Simulation summary

Calculations on Bi₃O₄Cl (C2/c, No. 15) (temp. 300 K) with DFT (r2SCAN) yield a median mean free path of heat-carrying phonons of 5.1 nm, a median heat-carrier speed of 1.5 km/s and a median τph (heat carriers) of 4.3 ps.

With DFT (r2SCAN), we obtain for RhAsTe (P213) (at 300 K) a median mean free path of heat-carrying phonons of 87 nm, a median heat-carrier speed of 2.7 km/s and a median τph (heat carriers) of 30 ps.

Calculations on bismuth titanate (Pc, No. 7) (temp. 300 K) with DFT (r2SCAN) yield a median mean free path of heat-carrying phonons of 2.2 nm, a median heat-carrier speed of 1.6 km/s and a median τph (heat carriers) of 2.1 ps.

With DFT (r2SCAN), we obtain for Ba2Cu3O4F2 (I4/mmm) (at 300 K) a median mean free path of heat-carrying phonons of 2.5 nm, a median heat-carrier speed of 2.5 km/s and a median τph (heat carriers) of 1.2 ps.